Crystal	System	Method	Remark	log10 of the Mo(110)/SiO₂ uptake rate ratio at 150 °C	log10 of the Mo(110)/SiO₂ uptake rate ratio at 250 °C
clean (110) surface of molybdenum in comparison with amorphous SiO₂ bearing 4.1 OH per square nanometer	initial uptake of trimethylindium after the inhibitor (dimethylamino)trimethylsilane (100 Pa; a full layer wherever it stays), precursor at 10 Pa	transition-state theory on r2SCAN+rVV10 (no better than guessing on published processes)	this method missed its lab check on sticking probabilities; first steps on ideal surfaces, not a film's selectivity; one patch of a glass that a learned potential made; the slab has a lower form; this approach missed its lab check on selectivity; uptake on Mo(110) is rough; uptake on SiO2 may be too high	7.0	6.0